formula	case	method	remark	result
Mo(110)-(2×1)-O (θ = 1/2, 3-fold hollow sites)	O atom (bonded to C, and to 2 Mo of the surface) of intact adsorbed tricarbonyl(2,3-dimethylbutadiene)ruthenium, coverage 0.89 per nm²	r²SCAN ΔSCF on r²SCAN+rVV10 geometries	its lab check passed, but had no case like this; at best metastable, as a reacted form is lower	EB(O 1s) (EF = 0, calibrated to one experimental line) 531.26 eV
hydroxylated monoclinic HfO2(001), with 7.6 bridging OH per nm²	surface O atom (bonded to 2 Hf, and to Hf of the adsorbate; 0.1 Å below the adsorbate-free surface's top heavy atom; O-Hf 2.14 to 2.15 Å, O-adsorbate Hf 1.98 Å) beside the adsorbed product of the step O-H* + O-Hf(NEtMe)3* → (O)2Hf(NEtMe)2* + HNEtMe (earlier: Hf(NEtMe)4 binds at O-H and loses NEtMe as HNEtMe), coverage 0.95 per nm²	PBEsol ΔSCF on r²SCAN+rVV10 geometries	its lab check passed, but had no case like this; the product may have lower forms	O 1s XPS binding energy referred to the vacuum level of the surface before adsorption and calibrated to a single measured peak 535.97 eV; EB(O 1s) − EB(substrate O 1s) 0.57 eV
amorphous SiO2 surface with OH at an areal density of 4.1 nm⁻²	surface O atom (bonded to Si; accepting an H bond from N, accepting an H bond from O; 0.4 Å below the adsorbate-free surface's top heavy atom) beside reacted HNMe2 (turned into C2H8N (with H from the slab, with no bond to the surface)), coverage 0.69 per nm²	PBEsol ΔSCF on r²SCAN+rVV10 geometries	its lab check passed, but had no case like this; one small patch, and a learned potential made the glass; the surface is metastable, as it has a lower form; other products may be lower	O 1s XPS binding energy referred to the vacuum level of the surface before adsorption and calibrated to a single measured peak 536.23 eV; EB(O 1s) − EB(substrate O 1s) -1.93 eV
hydroxylated w-ZnO(0001) with a bridging OH coverage of 5.6 nm⁻²	surface O atom (bonded to H and 2 Zn; accepting an H bond from O, donating an H bond to O; 0.2 Å above the adsorbate-free surface's top heavy atom) beside the adsorbed product of the step O-ZnEt* + O3 → O-Zn(CH2CH2-OOOH)* (earlier: ZnEt2 binds at O-H and loses Et as C2H6), coverage 0.92 per nm²	r²SCAN ΔSCF on r²SCAN+rVV10 geometries	its lab check passed, but had no case like this; the slab has an unscreened polarization field; the slab's own field lowers the top's lines by roughly 0.2 eV against the substrate's; the product may have lower forms	O 1s XPS binding energy referred to the vacuum level of the surface before adsorption and calibrated to a single measured peak 534.64 eV; EB(O 1s) − EB(substrate O 1s) 1.36 eV; O 1s initial-state shift vs. the substrate line 0.39 eV
clean α-Al2O3(0001)	surface O atom (bonded to 2 Al, and to Si of the adsorbate; 0.5 Å above the adsorbate-free surface's top heavy atom) beside reacted SiMe2(NMe2)2 (split into C4H12NSi (on Al and O) and C2H6N (on Al)), coverage 0.73 per nm²	PBEsol ΔSCF on r²SCAN+rVV10 geometries	its lab check passed, but had no case like this; other products may be lower	O 1s XPS binding energy referred to the vacuum level of the surface before adsorption and calibrated to a single measured peak 536.56 eV; EB(O 1s) − EB(substrate O 1s) 1.10 eV
clean rutile-TiO2(110) slab	surface O atom (bonded to 2 Ti; level with the surface's top heavy atom; one of 6 alike)	PBEsol ΔSCF on r²SCAN+rVV10 geometries	-	O 1s BE (vs. E_vac, one-point calibration to experiment) 535.47 eV; EB(O 1s) − EB(substrate O 1s) -0.65 eV
TiN(111) covered by 2/3 ML O + 1/3 ML OH, both on the N sites that continue the bulk lattice	surface O atom (bonded to 3 Ti; accepting an H bond from N; 0.1 Å below the adsorbate-free surface's top heavy atom) beside reacted N2H4 (turned into H5N2 (with H from the slab, with no bond to the surface)), coverage 1.08 per nm²	RPBE ΔSCF on r²SCAN+rVV10 geometries	its lab check passed, but had no case like this; an idealized termination; other products may be lower	EB(O 1s) (EF = 0, calibrated to one experimental line) 530.23 eV
dimerized Si(100) (2×1) fully covered by OH/H pairs, one per dimer, with the OH groups in line along one side of the row	O atom (in a molecule with no bond to the surface; bonded to H and C; donating an H bond to O) of intact adsorbed acetic acid, coverage 0.85 per nm²	PBEsol ΔSCF on r²SCAN+rVV10 geometries	at best metastable, as a reacted form is lower	O 1s XPS binding energy referred to the vacuum level of the surface before adsorption and calibrated to a single measured peak 538.04 eV
amorphous Al2O3 between TaN(001) electrodes with 4.8 more O per nm²	O atom (bonded to 3 Al at 1.74 to 1.84 Å; 4.3 Å into the amorphous Al2O3 from the electrode's outer plane) in a stack	r²SCAN ΔSCF	atoms' shifts narrowly missed their lab check; one small model of the interface; the stack has a lower, rebuilt form; the oxide's binding energies are probably too high	EB(O 1s) relative to EF, calibrated to one measured peak 531.41 eV
nitrided Si(001)/SiO2 stack	mean line of the regular O atoms inside the amorphous SiO2 in a stack	PBEsol ΔSCF on HSE06 geometries	one small model of the interface	O 1s core-electron binding energy (CEBE) from the Si VBM, anchored to one measured line 532.69 eV
amorphous Al2O3 sandwiched between TiN(001) electrodes with 5.2 additional O atoms/nm²	added O atom (bonded to 1 Al at 1.87 Å and 2 Ti at 1.88 to 2.10 Å; 2.1 Å into the amorphous Al2O3 from the electrode's outer plane) at interstitial O (2.1 Å into the amorphous Al2O3 from the electrode's outer plane) in a stack	LAK ΔSCF on r²SCAN geometries	atoms' shifts narrowly missed their lab check; one small model of the interface; the stack has a lower, rebuilt form; includes a wider rearrangement of the stack; atoms move off their sites; the oxide's binding energies are probably too high	EB(O 1s) relative to EF, calibrated to one measured peak 530.89 eV
TiN(001)/m-ZrO2(010)/TiN(001) stack with 5.5 extra O atoms per nm²	O atom (bonded to 1 Ti at 1.85 Å and 2 Zr at 2.11 to 2.29 Å; 1.1 Å from the defect's centre; 2.0 Å into the monoclinic ZrO2(010) from the electrode's outer plane) at an O vacancy (2.0 Å into the monoclinic ZrO2(010) from the electrode's outer plane) in a stack	r²SCAN ΔSCF	atoms' shifts narrowly missed their lab check; one small model of the interface; includes a wider rearrangement of the stack; atoms move off their sites; the defect has rebonded away from its first site; the oxide's binding energies are probably too high	EB(O 1s) relative to EF, calibrated to one measured peak 530.08 eV
(001)-oriented monoclinic HfO2 between two (111)-oriented TiN electrodes	O atom (bonded to 3 Hf at 2.03 to 2.57 Å and 1 Ti at 2.16 Å; 2.4 Å into the monoclinic HfO2(001) from the electrode's outer plane) in a stack	PBEsol ΔSCF on r²SCAN geometries	atoms' shifts narrowly missed their lab check; one small model of the interface; the oxide's binding energies are probably too high	EB(O 1s) relative to EF, calibrated to one measured peak 530.99 eV
fluorinated bixbyite In2O3(111) with a bridging fluorine density of 3.4 × 10¹⁴ cm⁻²	-	PBEsol ΔSCF on r²SCAN+rVV10 geometries	its lab check passed, but had no case like this	bulk-like O 1s binding energy at about 4 Å depth (vacuum-level reference, calibrated using one measured line) 535.58 eV
adsorbate-free Cu (111) facet	O atom (bonded to C; O-C 1.15 Å) of intact adsorbed tricarbonyl(1,3-cyclohexadiene)ruthenium, coverage 1.14 per nm²	RPBE ΔSCF on r²SCAN+rVV10 geometries	its lab check passed, but had no case like this; at best metastable, as a reacted form is lower	EB(O 1s) (EF = 0, calibrated to one experimental line) 532.99 eV
ZrO2(-111) (monoclinic, hydroxylated, bridging OH at 4.5 nm⁻²)	O atom (in CH3O3S; bonded to S, and to Zr of the surface; one of 2 alike) of reacted MeSO3H (split into CH3O3S (on Zr) and H (on O)), coverage 0.75 per nm²	HSE06 ΔSCF on r²SCAN+rVV10 geometries	its lab check passed, but had no case like this; other products may be lower	O 1s XPS binding energy referred to the vacuum level of the surface before adsorption and calibrated to a single measured peak 537.15 eV; EB(O 1s) − EB(substrate O 1s) 2.52 eV
orthorhombic Hf0.5Zr0.5O2 between TiN(111) electrodes with 5.6 more O per nm²	added O atom (bonded to 4 Ti at 1.91 to 2.00 Å; 2.6 Å into the electrode from the electrode's outer plane that the polarization points towards) at interstitial O (2.6 Å into the electrode from the electrode's outer plane that the polarization points towards) in a stack	PBEsol ΔSCF on r²SCAN geometries	atoms' shifts narrowly missed their lab check; one small model of the interface; the oxide has a head-to-head domain wall	EB(O 1s) relative to EF, calibrated to one measured peak 530.44 eV
Ir(111), with a quarter layer of O in fcc hollows (2×2)	surface O atom (bonded to Ir, and to C of the adsorbate; 0.9 Å above the adsorbate-free surface's top heavy atom) beside reacted hexafluorobutadiene (split into F (on Ir) and C4F5 (on Ir and O)), coverage 0.98 per nm²	PBEsol ΔSCF on r²SCAN+rVV10 geometries	its lab check passed, but had no case like this; other products may be lower	EB(O 1s) (EF = 0, calibrated to one experimental line) 531.87 eV
fluorinated hexagonal La2O3(0001), with 15.0 F per nm²	surface O atom (bonded to 3 La; 2.8 Å below the surface's top heavy atom; one of 2 alike)	PBEsol ΔSCF on r²SCAN+rVV10 geometries	its lab check passed, but had no case like this; one of several forms of this termination; the surface is metastable, as it has a lower form; a little less sure, as it converged slowly	O 1s BE (vs. E_vac, one-point calibration to experiment) 534.27 eV
clean surface of InGaZnO4 in the amorphous phase	surface O atom (bonded to Ga, Zn and In, and to Hf of the adsorbate; 1.7 Å below the adsorbate-free surface's top heavy atom) beside intact adsorbed Hf(NMe2)4, coverage 0.86 per nm²	HSE06 ΔSCF on r²SCAN+rVV10 geometries	its lab check passed, but had no case like this; one small patch, and a learned potential made the glass; partly dissociated, with a bond stretched by over 18%	O 1s XPS binding energy referred to the vacuum level of the surface before adsorption and calibrated to a single measured peak 536.01 eV; EB(O 1s) − EB(substrate O 1s) -0.04 eV
Ru(0001) surface with a 1/4 ML p(2×2) oxygen adlayer in hcp hollow sites	O atom (bonded to C, and to Ru of the surface; one of 2 alike) of intact adsorbed RuCpEt(CO)2, coverage 0.99 per nm²	RPBE ΔSCF on r²SCAN+rVV10 geometries	its lab check passed, but had no case like this; at best metastable, as a reacted form is lower	EB(O 1s) (EF = 0, calibrated to one experimental line) 531.12 eV
bare MgO (100) substrate	surface O atom (bonded to 5 Mg, and to C of the adsorbate; 0.1 Å above the adsorbate-free surface's top heavy atom) beside intact adsorbed CO2, coverage 0.71 per nm²	r²SCAN ΔSCF on r²SCAN+rVV10 geometries	-	O 1s XPS binding energy referred to the vacuum level of the surface before adsorption and calibrated to a single measured peak 536.35 eV; EB(O 1s) − EB(substrate O 1s) 2.48 eV; O 1s initial-state shift vs. the substrate line 2.19 eV; final-state term of ΔEB(O 1s) relative to the substrate peak 0.29 eV
clean NiSi(010) (Pnma setting, b the shortest axis)	O atom (bonded to C, and to Si of the surface; O-C 1.30 Å, O-surface Si 1.81 Å) of intact adsorbed W(CO)6, coverage 0.89 per nm²	RPBE ΔSCF on r²SCAN+rVV10 geometries	its lab check passed, but had no case like this; the thin slab distorts; the surface is metastable, as it has a lower form; a bond of the surface opens	EB(O 1s) (EF = 0, calibrated to one experimental line) 531.78 eV
Al2O3-covered Si(001)	mean line of the regular O atoms inside the amorphous Al2O3 in a stack	r²SCAN ΔSCF on HSE06 geometries	one small model of the interface	O 1s core-electron binding energy (CEBE) from the Si VBM, anchored to one measured line 531.54 eV